Simulation summary

Hg4SiSe6 in Cc / r2SCAN + spin-orbit coupling / valence spin splitting 22 meV / valence spin splitting coefficient α 0.40 eV Å / conduction spin splitting 0.00 meV / conduction spin splitting coefficient α 0.25 eV Å
triclinic C12H16BN6NaS3 in No. 2 / r2SCAN + spin-orbit coupling / valence spin splitting 0.00 meV / valence spin splitting coefficient α 0.00 eV Å / conduction spin splitting 0.00 meV / conduction spin splitting coefficient α 0.00 eV Å
monoclinic IrSbAs in No. 14 / r2SCAN + spin-orbit coupling / valence spin splitting 0.00 meV / valence spin splitting coefficient α 0.00 eV Å / conduction spin splitting 0.00 meV / conduction spin splitting coefficient α 0.00 eV Å
monoclinic Rb2RaCd2O4 in No. 12 / r2SCAN + spin-orbit coupling / valence spin splitting 0.00 meV / valence spin splitting coefficient α 0.00 eV Å / conduction spin splitting 0.00 meV / conduction spin splitting coefficient α 0.00 eV Å
monoclinic Ba3Ga10GeO20 in No. 12 / r2SCAN + spin-orbit coupling / valence spin splitting 0.00 meV / valence spin splitting coefficient α 0.00 eV Å / conduction spin splitting 0.00 meV / conduction spin splitting coefficient α 0.00 eV Å
monoclinic Be(IO3)2 in No. 15 / r2SCAN + spin-orbit coupling / valence spin splitting 0.00 meV / valence spin splitting coefficient α 0.00 eV Å / conduction spin splitting 0.00 meV / conduction spin splitting coefficient α 0.00 eV Å
C13H12CrO5 in P-1 / r2SCAN + spin-orbit coupling / valence spin splitting 0.00 meV / valence spin splitting coefficient α 0.00 eV Å / conduction spin splitting 0.00 meV / conduction spin splitting coefficient α 0.00 eV Å
triclinic MoH5C9O3F3 in No. 1 / r2SCAN + spin-orbit coupling / valence spin splitting 1 meV / conduction spin splitting 1 meV
monoclinic PbYF5 in No. 15 / r2SCAN + spin-orbit coupling / valence spin splitting 0.00 meV / valence spin splitting coefficient α 0.00 eV Å / conduction spin splitting 0.00 meV / conduction spin splitting coefficient α 0.00 eV Å
C2H5N3NaO4PS in P-1 / r2SCAN + spin-orbit coupling / valence spin splitting 0.00 meV / valence spin splitting coefficient α 0.00 eV Å / conduction spin splitting 0.00 meV / conduction spin splitting coefficient α 0.00 eV Å
orthorhombic AcI2Br in No. 63 / r2SCAN + spin-orbit coupling / valence spin splitting 0.00 meV / valence spin splitting coefficient α 0.00 eV Å / conduction spin splitting 0.00 meV / conduction spin splitting coefficient α 0.00 eV Å
monoclinic C16H14Br2N2 in No. 14 / r2SCAN + spin-orbit coupling / valence spin splitting 0.00 meV / valence spin splitting coefficient α 0.00 eV Å / conduction spin splitting 0.00 meV / conduction spin splitting coefficient α 0.00 eV Å